| Crystal | Space group | System | Functional | Result |
|---|---|---|---|---|
| trigonal Ru3Al2Sn | P-3m1 | lattice fixed to that of Fe3Al2Sn | PBEsol | density of states within about 0.2 eV of the Fermi level 0.539 states/eV per atom |
| rhombohedral Ba2BiSbO6 | R-3 | under biaxial strain of +2% in the (0001) plane | HSE06 | computed smallest direct gap 3.870 eV |